The point defect Si<sub>N</sub> in Al<sub>7</sub>BN<sub>8</sub> (Cm, monoclinic) (ordered alloy, substitution at a 2a site surrounded by 1 boron and 3 aluminum atoms, on average 1.83 Å away) was studied in DD-RSH-CAM, where its closest silicon–boron distance, charge state 0 equals 1.94 Å, its distance of the Si atom from the lattice site, charge 0 equals 0.07 Å, its closest silicon–boron distance, charge state -1 equals 1.96 Å and its distance of the Si atom from the lattice site, charge -1 equals 0.02 Å.